Calculated properties

According to r2SCAN meta-GGA, trigonal CdCe$_6$Si$_2$S$_{14}$ (P3, trigonal) has an electron effective mass for density of states calculations of 7.6 mₑ, a N$_c$ at room temperature of 5.3e+20 cm^-3, an energy offset of the next same-spin conduction band of 0.00 eV, an energy of the opposite-spin conduction band minimum above the CBM of 0.26 eV, a density of states effective mass of holes of 24 mₑ and a N$_V$ (300 K) of 2.9e+21 cm^-3. According to r2SCAN meta-GGA, orthorhombic Fe$_2$TlS$_2$ (Cmcm, orthorhombic) has an electron effective mass for density of states calculations of 7.0 mₑ, a N$_c$ at room temperature of 4.7e+20 cm^-3, an energy offset of the next same-spin conduction band of 0.00 eV, a hole effective mass of 1.6 mₑ, a density of states effective mass of holes of 7.4 mₑ and a N$_V$ (300 K) of 5.1e+20 cm^-3. At the r²SCAN+U level, monoclinic VUSr$_2$O$_6$ (P2$_1$/c, monoclinic) shows an electron effective mass for density of states calculations of 7.2 mₑ, a N$_c$ at room temperature of 4.8e+20 cm^-3, an energy offset of the next same-spin conduction band of 0.47 eV, a density of states effective mass of holes of 37 mₑ, a N$_V$ (300 K) of 5.6e+21 cm^-3 and an energy offset ΔE to the next same-spin valence band of 0.00 eV. According to r²SCAN+rVV10, Rb2SrYbAs2 (P-4m2) has an electron effective mass for density of states calculations of 0.69 mₑ, a N$_c$ at room temperature of 1.4e+19 cm^-3, an energy separation to the next conduction band of 0.74 eV and a ΔE(VB1–VB2) of 0.00 eV. According to r2SCAN meta-GGA, orthorhombic Tl$_2$Ca$_4$O$_9$C (Imm2, orthorhombic) has an electron effective mass for density of states calculations of 0.59 mₑ, a N$_c$ at room temperature of 1.1e+19 cm^-3, an energy separation to the next conduction band of 1.18 eV, a hole effective mass of 2.1 mₑ, a density of states effective mass of holes of 3.0 mₑ and a N$_V$ (300 K) of 1.3e+20 cm^-3. According to r²SCAN+U, monoclinic VB$_2$O$_4$ (C2/c, monoclinic) has an electron effective mass for density of states calculations of 7.6 mₑ, a N$_c$ at room temperature of 5.3e+20 cm^-3, an energy offset of the next same-spin conduction band of 0.00 eV, a hole effective mass of 7.9 mₑ, a density of states effective mass of holes of 8.3 mₑ and a N$_V$ (300 K) of 6e+20 cm^-3. At the r2SCAN meta-GGA level, trigonal Zn$_5$Se$_4$S (P3m1, trigonal) shows an electron effective mass for density of states calculations of 0.15 mₑ, a N$_c$ at room temperature of 1.5e+18 cm^-3, an energy separation to the next conduction band of 0.34 eV, a hole effective mass of 1.1 mₑ, a density of states effective mass of holes of 1.5 mₑ and a N$_V$ (300 K) of 4.8e+19 cm^-3. At the r²SCAN+rVV10 level, monoclinic C$_{12}$H$_8$N$_2$O$_7$S (Cc, monoclinic) shows an electron effective mass for density of states calculations of 8.7 mₑ, a N$_c$ at room temperature of 6.5e+20 cm^-3, an energy separation to the next conduction band of 0.00 eV, a hole effective mass of 3.1 mₑ, a density of states effective mass of holes of 5.7 mₑ and a N$_V$ (300 K) of 3.4e+20 cm^-3. At the r2SCAN meta-GGA level, rhombohedral Th$_3$PN$_3$ (R$\bar{3}$, rhombohedral) shows an electron effective mass for density of states calculations of 0.46 mₑ, a N$_c$ at room temperature of 7.9e+18 cm^-3, an energy separation to the next conduction band of 0.66 eV, a hole effective mass of 1.3 mₑ, a density of states effective mass of holes of 4.8 mₑ and a N$_V$ (300 K) of 2.6e+20 cm^-3. At the r2SCAN meta-GGA level, clinosafflorite (CoAs$_2$) shows an electron effective mass for density of states calculations of 1.9 mₑ, a N$_c$ at room temperature of 6.4e+19 cm^-3, an energy separation to the next conduction band of 0.00 eV, a hole effective mass of 0.56 mₑ, a density of states effective mass of holes of 0.99 mₑ and a N$_V$ (300 K) of 2.5e+19 cm^-3. At the r²SCAN+U+rVV10 level, triclinic WSCl$_4$ (P$\bar{1}$, triclinic) shows an electron effective mass for density of states calculations of 6.1 mₑ, a N$_c$ at room temperature of 3.8e+20 cm^-3, an energy separation to the next conduction band of 0.11 eV, a hole effective mass of 4.9 mₑ, a density of states effective mass of holes of 8.5 mₑ and a N$_V$ (300 K) of 6.2e+20 cm^-3. According to r2SCAN meta-GGA, hexagonal Zn$_3$HoP$_3$ (P6$_3$/mmc, hexagonal) has an electron effective mass for density of states calculations of 2.0 mₑ, a N$_c$ at room temperature of 7.3e+19 cm^-3, an energy separation to the next conduction band of 0.00 eV, a hole effective mass of 0.43 mₑ, a density of states effective mass of holes of 0.72 mₑ and a N$_V$ (300 K) of 1.5e+19 cm^-3. At the r²SCAN+U level, A-site-ordered perovskite Cr$_4$Mn$_3$LaO$_{12}$ shows an electron effective mass for density of states calculations of 23 mₑ, a N$_c$ at room temperature of 2.7e+21 cm^-3, an energy offset of the next same-spin conduction band of 0.00 eV, a hole effective mass of 3.8 mₑ, a density of states effective mass of holes of 7.8 mₑ and a N$_V$ (300 K) of 5.5e+20 cm^-3. According to r2SCAN meta-GGA, triclinic Ba$_8$Al$_{10}$O$_{41}$B$_{12}$ (P$\bar{1}$, triclinic) has an electron effective mass for density of states calculations of 0.55 mₑ, a N$_c$ at room temperature of 1e+19 cm^-3, an energy separation to the next conduction band of 0.82 eV, a hole effective mass of 21 mₑ, a density of states effective mass of holes of 13 mₑ and a N$_V$ (300 K) of 1.2e+21 cm^-3. According to r²SCAN+rVV10, triclinic C$_{16}$H$_8$F$_3$NS$_3$ (P$\bar{1}$, triclinic) has an electron effective mass for density of states calculations of 3.8 mₑ, a N$_c$ at room temperature of 1.8e+20 cm^-3, an energy separation to the next conduction band of 0.29 eV, a hole effective mass of 4.4 mₑ, a density of states effective mass of holes of 6.7 mₑ and a N$_V$ (300 K) of 4.4e+20 cm^-3. According to r²SCAN+U+rVV10, monoclinic Ti$_2$RbCl$_6$ (C2/m, monoclinic) has an electron effective mass for density of states calculations of 3.6 mₑ, a N$_c$ at room temperature of 1.7e+20 cm^-3, an energy offset of the next same-spin conduction band of 0.76 eV, an energy of the opposite-spin conduction band minimum above the CBM of 1.55 eV, a hole effective mass of 6.3 mₑ and a density of states effective mass of holes of 9.1 mₑ. According to r²SCAN+U, orthorhombic Fe$_4$SrBaO$_8$ (Cmc2$_1$, orthorhombic) has an electron effective mass for density of states calculations of 18 mₑ, a N$_c$ at room temperature of 2e+21 cm^-3, an energy offset of the next same-spin conduction band of 0.00 eV, a hole effective mass of 9.2 mₑ, a density of states effective mass of holes of 8.7 mₑ and a N$_V$ (300 K) of 6.5e+20 cm^-3. At the r²SCAN+rVV10 level, triclinic C$_7$H$_{15}$B$_{10}$CoS$_2$ (P$\bar{1}$, triclinic) shows an electron effective mass for density of states calculations of 12 mₑ, a N$_c$ at room temperature of 9.8e+20 cm^-3, an energy offset of the next same-spin conduction band of 0.08 eV, an energy of the opposite-spin conduction band minimum above the CBM of 0.32 eV, a density of states effective mass of holes of 12 mₑ and a N$_V$ (300 K) of 1.1e+21 cm^-3. At the r2SCAN meta-GGA level, TlGdW2O8 (C2/c) shows an electron effective mass for density of states calculations of 3.8 mₑ, a N$_c$ at room temperature of 1.9e+20 cm^-3, an energy offset of the next same-spin conduction band of 0.16 eV, a hole effective mass of 1.6 mₑ, a density of states effective mass of holes of 1.5 mₑ and a N$_V$ (300 K) of 4.7e+19 cm^-3. At the r2SCAN meta-GGA level, orthorhombic VInMg$_2$N$_4$ (Pmn2$_1$, orthorhombic) shows an electron effective mass for density of states calculations of 9.8 mₑ, a N$_c$ at room temperature of 7.7e+20 cm^-3, an energy separation to the next conduction band of 0.00 eV, a hole effective mass of 1.9 mₑ, a density of states effective mass of holes of 2.9 mₑ and a N$_V$ (300 K) of 1.3e+20 cm^-3. At the r²SCAN+rVV10 level, monoclinic PtTeCl$_2$ (P2$_1$/m, monoclinic) shows an electron effective mass for density of states calculations of 0.99 mₑ, a N$_c$ at room temperature of 2.5e+19 cm^-3, an energy separation to the next conduction band of 0.12 eV, a hole effective mass of 1.3 mₑ, a density of states effective mass of holes of 2.1 mₑ and a N$_V$ (300 K) of 7.7e+19 cm^-3. At the r2SCAN meta-GGA level, Ag2Ga2SeS3 (C2) shows an electron effective mass for density of states calculations of 0.17 mₑ, a N$_c$ at room temperature of 1.7e+18 cm^-3, an energy separation to the next conduction band of 1.57 eV, a hole effective mass of 0.85 mₑ, a density of states effective mass of holes of 1.0 mₑ and a N$_V$ (300 K) of 2.7e+19 cm^-3. At the r2SCAN meta-GGA level, triclinic Ca$_2$B$_8$O$_{15}$H$_2$ (P$\bar{1}$, triclinic) shows an electron effective mass for density of states calculations of 0.65 mₑ, a N$_c$ at room temperature of 1.3e+19 cm^-3, an energy separation to the next conduction band of 0.99 eV, a hole effective mass of 17 mₑ, a density of states effective mass of holes of 12 mₑ and a N$_V$ (300 K) of 1.1e+21 cm^-3. At the r2SCAN meta-GGA level, orthorhombic Ga$_6$Ba$_5$O$_{14}$ (Cmc2$_1$, orthorhombic) shows an electron effective mass for density of states calculations of 0.39 mₑ, a N$_c$ at room temperature of 6.1e+18 cm^-3, an energy separation to the next conduction band of 0.92 eV, a hole effective mass of 11 mₑ, a density of states effective mass of holes of 8.0 mₑ and a N$_V$ (300 K) of 5.7e+20 cm^-3.